We ran DFT-r2SCAN on an In atom (bonded to 5 O at 2.07 to 2.23 Å) (the lower in coupling of 2 such) in amorphous In-Zn oxide (In:Zn = 2:1) (defect-free, quenched sample 5) (remark: such values missed their lab check, which had only other elements; a learned potential made the glass) and found that its ¹¹⁵In nuclear quadrupole coupling constant (C_Q) is -249 MHz and its asymmetry parameter η of the electric field gradient tensor is 0.62.

When the reaction MoH2Cp2* + H* → MoHCp2* + H2* on Mo(111) is calculated with RPBE//rev-vdW-DF2 (remark: this method puts whole depositions too far uphill; an adsorbate's ring lies on the surface, and has nearly left its metal), the Δ_rE for separately adsorbed species is 0.67 eV.

When a Tc-for-Ga substitution in InGaZnO4 (indium gallium zinc oxide) (P2/m, monoclinic) (Ga and Zn ordered in rows, charge 0, spin 2, about Cs symmetry, nucleus: Ga with 5 O at 1.91 to 2.02 Å, 3.15 Å from the atom with the most spin) is calculated with DFT-HSE06 (remark: the isotropic part lacks core polarization), the smallest-magnitude principal value of the ⁶⁹Ga hyperfine tensor is 22.7 MHz, the ⁶⁹Ga principal hyperfine coupling constant (second largest in magnitude) is 22.7 MHz and the principal value of A(⁶⁹Ga) with the greatest magnitude is 25.5 MHz.

When a S–Zr defect pair (S(O)–Zr(Hf)) in monoclinic hafnium(IV) oxide (charge +1, spin 1/2, on the O site with 3 Hf at a mean 2.08 Å, about C1 symmetry, nucleus: Hf with 6 O at 2.06 to 2.18 Å and 1 S at 2.44 Å, 2.44 Å from the atom with the most spin) is calculated with r²SCAN on HSE06 geometries (remark: this charge is never the stable one; the isotropic part lacks core polarization), the A_iso(¹⁷⁷Hf) is -16.5 MHz and the ¹⁷⁷Hf dipolar HFC A_dip (A∥ = A_iso + 2A_dip) is -0.86 MHz.

When an O atom (neighbours Ga at 1.83 Å (which has 3 O), Ga at 1.84 Å (4 O), Zn at 2.05 Å (4 O); 2.84 Å from the defect) at interstitial H (charge -1; as H on metal; nearest metals Ga at 1.6 Å, Zn at 2.1 Å, Zn at 2.8 Å, Ga at 2.9 Å and Zn at 3.5 Å) in amorphous Ga-Zn oxide (Ga:Zn = 2:1) is calculated with LAK on r²SCAN geometries (remark: such values missed their lab check; a learned potential made the glass; usually not the lowest form at this charge; includes a lasting rearrangement of the glass; the sign means little, as η is near 1), the ¹⁷O NMR quadrupolar coupling parameter C_Q is 4.66 MHz and the asymmetry parameter η of the electric field gradient tensor is 0.94.

When chlorine incorporated in place of oxygen in an amorphous oxide of In, Ga and Zn in the atomic ratio 5:1:6 (oxygen site, original nearest neighbors: Ga 1.84 Å, In 2.06 Å, In 2.16 Å) is calculated with DFT-HSE06 (remark: a learned potential made the glass; not checked against measurements; one site in one model; a lower form exists), the Fermi level, counted upwards from the conduction band minimum, at which the ion takes two electrons and parts into a neutral O vacancy and a distant ion (charge +1) is 0.07 eV.

When an In atom (bonded to 6 O; 2.72 Å from the defect) at an O vacancy (charge +2; the missing O was bonded to 3 In and 1 Ga; nearest metals In at 2.1 Å, Ga at 2.4 Å, In at 2.5 Å, In at 2.7 Å and Ga at 3.3 Å) in amorphous indium-gallium oxide (3:1 In:Ga) is calculated with DFT-r2SCAN (remark: such values missed their lab check, which had only other elements; a learned potential made the glass), the ¹¹⁵In nuclear quadrupole coupling constant (C_Q) is -160 MHz and the asymmetry parameter η of the electric field gradient tensor is 0.55.

When an Au-for-Zn substitution in wurtzite zinc monoxide (P63mc, hexagonal) (energetically preferred configuration in each charge state) is calculated with DFT-HSE06 (remark: not checked against measurements), the (0/-1) charge transition level above the VBM at -1.5% hydrostatic volume change is 1.561 eV, the (0/-1) charge transition level above the VBM at +1.5% hydrostatic volume change is 1.507 eV, the thermodynamic transition level ε(0/-1) relative to the valence band maximum under +2% biaxial strain in the (001) plane is 1.581 eV, the Fermi level above E_V at which the stable charge state changes between 0 and -1, for the lowest-energy defect orientation at -1% strain under uniaxial stress along [100] is 1.524 eV and the Fermi level above E_V at which the stable charge state changes between 0 and -1, for the lowest-energy defect orientation at +1% strain under uniaxial stress along [100] is 1.552 eV.

When a Zn atom (bonded to 3 O; to 4 O without the defect; 2.38 Å from the defect) at an O vacancy holding one H (charge +1; as H on metal; the missing O was bonded to 2 In and 1 Zn; nearest metals In at 2.1 Å, Zn at 2.5 Å, Zn at 2.6 Å, In at 2.7 Å and Zn at 3.2 Å) in amorphous indium gallium zinc oxide with an atomic ratio of In:Ga:Zn = 2:1:2 is calculated with HSE06 on r²SCAN geometries (remark: such values missed their lab check; a learned potential made the glass), the C_Q (e²qQ/h) of ⁶⁷Zn is 55.1 MHz.

We ran HSE06 (relaxed in HSE06) + transition-state theory with r²SCAN prefactors on oxygen vacancy in amorphous indium–gallium–zinc oxide (In:Ga:Zn atomic ratio 3:1:2) (number of atoms: 168, sample index: 5) (remark: a learned potential made the glass; not checked against measurements; the highest saddle's energy is only estimated) and found that its E_a(D) of the defect (q = +2, 100–400 °C) is 1.06 eV and its log10 of the diffusion pre-exponential factor D_0 in cm²/s, charge state +2, 100 to 400 °C is -1.2.

When an O atom (neighbours Ga at 1.79 Å (which has 4 O), Zn at 1.96 Å (4 O), Zn at 1.99 Å (4 O)) in amorphous gallium-zinc oxide (1:1 Ga:Zn) (melt-quench model no. 4, without defects, 1 eV smearing, energy calibration from the experimental ZnO peak position) is calculated with r²SCAN with half a core hole (remark: such values missed their lab check; a learned potential made the glass), the onset energy of the oxygen K-edge NEXAFS spectrum at the 0.25 Mb level is 532.00 eV, the O K-edge absorption centroid position in the 528–548 eV window is 538.91 eV, the photon energy of the 1st of 3 absorption maxima at the oxygen K edge is 535.2 eV, the E_peak (O K-edge XAS, 2nd of 3 peaks) is 538.3 eV and the O K-edge absorption peak energy (3rd of 3 peaks) is 543.6 eV.

We ran r²SCAN molecular dynamics on one impact of a neutral 25 eV Ne atom on (100)-oriented Si slab with a 2×1 reconstruction and every dimer atom singly terminated by F (vertical incidence, aimed 0.1 Å from the highest Si, line passing 0.59 Å from an F at z = +1.5 Å and 0.10 Å from an Si at z = 0 (z up from the top), slab 0 K, at the projectile's peak force) (remark: one trajectory, not a mean) and found that its force on the bombarding species is 43.3 eV/Å, its nearest-neighbour projectile–F separation d_NN is 1.31 Å, its depth of the projectile relative to the highest host atom (positive below, negative above) is -2.45 Å and its E_kin,proj is 9.32 eV.

When a P-for-C substitution adjacent to a vanadium-for-Si substitution in 4H-carborundum (P63mc, hexagonal) (4H polytype, charge state +2, C_3v symmetry) is calculated with PBEsol at r²SCAN's lattice, the mean separation of the defect's phosphorus atom from 3 neighbouring silicon atoms is 2.186 Å.

We ran r²SCAN molecular dynamics on the recoil ejection of NH3 from the surface of HF-modified β-Si3N4(0001) (6.0 NH2 and 6.0 NH per nm², plus 1.3 added HF per nm²) (0 K, 1.50 nm² cell, kick of NH3 as one unit along the outward surface normal, not covalently bound, N 0.64 Å beneath the topmost atom) (remark: not checked against measurements; may be off, as the trajectory didn't conserve energy well; the threshold for a recoil of one of its atoms alone could be quite different) and found that its critical recoil energy is 0.433 eV and its ratio of the threshold recoil energy T_th to the fixed-atom removal energy E_rem is 0.99.

We ran PBEsol on HSE06 geometries on the Ti interstitial in zincblende gallium monoarsenide (charge +1, spin 3/2, about Td symmetry, nucleus: Ga with 4 As at 2.39 to 2.53 Å and 1 Ti at 2.63 Å, 2.63 Å from the atom with the most spin, mean of 4 alike) and found that its integrated spin magnetization in the atom's Voronoi volume is 0.061 electrons.

We ran HSE06 on r²SCAN geometries on an O atom (bonded to 3 Ga; 2.51 Å from the defect) at an O vacancy with one H 2.8 Å away (charge -1; as H on metal; the missing O was bonded to 3 Ga; the metals nearest to the vacant site are Ga at 1.5 Å, Ga at 1.6 Å, Ga at 2.3 Å, Ga at 2.9 Å and Ga at 3.1 Å) in amorphous gallium-zinc oxide (5:1 Ga:Zn) (remark: such values missed their lab check; a learned potential made the glass; metals trap two of the electrons; the sign means little, as η is near 1) and found that its ¹⁷O NMR quadrupolar coupling parameter C_Q is 5.33 MHz.

When a free-standing 0.23 nm thick (0001) film of Ti (P63/mmc) (1 atomic layer, 300 K, current along [1-100]) is calculated with PBEsol on rescaled r²SCAN geometries (remark: not checked against measurements), the ballistic-limit G/W (chemical potential shift Δμ = -0.2 eV) is 5.21 G₀/nm, the ballistic-limit G/W (chemical potential shift Δμ = -0.1 eV) is 5.42 G₀/nm, the ballistic-limit G/W (chemical potential shift Δμ = +0.1 eV) is 6.31 G₀/nm and the ballistic-limit G/W (chemical potential shift Δμ = +0.2 eV) is 6.85 G₀/nm.

We ran rev-vdW-DF2 on Mo2Cl10 as a crystalline solid (molecular solid, P21/c, 4 f.u. per primitive cell) (remark: the crystal's electronic state is unsure) and found that its mean bond length ⟨d(Mo–Cl)⟩ is 2.353 Å, its shortest intermolecular Cl···Cl distance is 3.48 Å and its shortest intermolecular d(Mo···Cl) is 4.21 Å.

We ran r²SCAN+rVV10 on r²SCAN geometries on cleavage fracture on (111) planes in BP (boron monophosphide) (F-43m, cubic) (fracture surfaces ending in B and P layers respectively, originally 1.96 Å apart) (remark: not checked against measurements; may depend on the slab's thickness) and found that its relaxed W_sep (1×1 cell, total for the two surfaces) is 5.42 J/m2 and its rigid decohesion energy (sum over both surfaces, no relaxation) is 6.09 J/m2.

When the product complex of the gas-phase protolysis Rh(CH2CHCHCH2)Cp + HCl → Rh(CH2CHCHCH2)Cl + CpH (spin singlet) is calculated with ωB97M-V//ωB97X-D3(BJ) (remark: not checked against measurements), the relative enthalpy at 298 K (vs. separated reactants) is -3.4 kJ mol⁻¹.

When the reaction C3H8(g) → CH(CH3)2* + H* (dissociative adsorption; CH(CH3)2 goes to the Al atom and H to the N atom) at two bonded surface atoms (bare Al and bare N) on clean (10-10)-oriented AlN surface (surface supercell of 1.23 nm²) is calculated with RPBE//r²SCAN+rVV10 (remark: r2SCAN+rVV10 missed its lab check on barriers), the ΔE‡ (from the adsorbed state) is 0.92 eV, the energy of the transition state above the separated reactants is 1.04 eV, the backward reaction barrier is 1.75 eV and the maximum uphill energy along the reaction pathway, from any state to any later one is 1.04 eV.

When an O atom (bonded to 3 Ga; 2.03 Å from the defect) at an O vacancy (charge 0; the missing O was bonded to 3 Ga; nearest metals Ga at 1.4 Å, Ga at 1.7 Å, Ga at 2.3 Å, Ga at 3.3 Å and Ga at 3.4 Å) in amorphous Ga2O3 is calculated with LAK on r²SCAN geometries (remark: such values missed their lab check; a learned potential made the glass; includes a lasting rearrangement of the glass), the ¹⁷O NMR quadrupolar coupling parameter C_Q is 4.49 MHz.

We ran r²SCAN+rVV10 on the etch step F2(g) → F (on a further Si) + F (on the site's own Si), with the surface's Ge-Si and Si-Ge parted (the first reaction of F2 near the Si-Si back bond of (*Ge)(*Si)SiF2; once the site has reacted with 1 F2) on F/Si0.5Ge0.5(100)-(2×1) at a coverage of one F on each dimer atom (at a site with one Si that starts bonded to F at 1.59, F at 1.59, Si at 2.34 and Ge at 2.38 Å, 1.22 nm² cell) (remark: not checked against measurements; one random arrangement of the alloy) and found that its pre-reaction adsorption energy (negative = favorable) is -0.19 eV and its energy change on forming the product from the separated reactants is -7.21 eV.

When the etch step (*O)3Si(OH) + HF(g) + NH3(g) → (*O)2SiF(OH) + *OH + NH3(g) (HF breaking the Si-O back bond, with NH3 as the proton's relay) on α-quartz SiO2(10-10) with 7.6 vicinal silanols per nm² (1.31 nm² cell) is calculated with r²SCAN+rVV10 (remark: a proton is already shared or passed in the adsorbed state), the ΔZPE‡ (relative to the adsorbed state) is -0.09 eV and the ZPVE correction to ΔE_coads of the two molecules in the pre-reaction state is 0.24 eV.